First-principles data

TaMoTe4, Sb substituting for Te (site 2 of 4) in a sheet, 1 in 24 by DFT (LDA) (remark: doubtful) -> work function φ 5.09 eV
GeBiTe3 (space group P-31m), Se substituting for Te, 1 in 18 by r2SCAN+D3(BJ) -> length of lattice vector a 7.333 angstrom, lattice parameter c 7.434 angstrom, mean shortest interatomic distance from the doping site 2.373 angstrom, relative variation of the volume per atom -0.892 %
monoclinic Sn2Mg2GeO8 (space group C2/m), Sb incorporated on the Sn sublattice (Sb_{Sn}), site fraction 1/4 by hybrid DFT (HSE06) -> substitution energy E_sub 2.38 eV
tetragonal Sn3InRh4La2 (space group P-4m2), neutral In self-interstitial (In_{i}), relative to the pure elements, supercell of 30 atoms by hybrid DFT (HSE06) (remark: doubtful: it includes the strain energy of another functional's geometry) -> formation energy E_f 1.84 eV
HfAu4Ga, (100) film, about 7 Å thick ({110} on the underlying tetragonal axes), with Pd for the outermost Au by DFT-PBEsol -> work function φ 4.45 eV
monoclinic FeSrN2 (space group P2_1/c) by DFT-PBEsol -> Θ_D (elastic) 342.2 K
rhombohedral BiCsSTe (space group R3m), (11-20) face, t_film = 13.0 Å by hybrid DFT (HSE06) -> calculated smallest direct gap 2.341 eV
rhombohedral Co2Fe4Mn (space group R3m) by DFT (r2SCAN) -> N(E) within ~0.4 eV of E_F 0.791 states/eV per atom, electron spin polarization in an energy window around E_F -60.64 %, maximum spin magnetic moment on a single atom 3.405 Bohr magnetons